{"compound": "R-3m B13C2(01-12) on P63mc GaN(11-20)", "method": "r²SCAN+rVV10", "remark": "this method failed a lab check: work of separation", "W_sep [J m-2]": 3.96}